First-principles data

compound & space group & case & functional & result \\
\hline
KBe4P3 & P4/mmm & - & HSE06 & calculated E_gap 1.34 eV \\
Ni4PdPtIr2O16 & Cmm2 & (010) surface & r²SCAN & work function φ 7.08 eV \\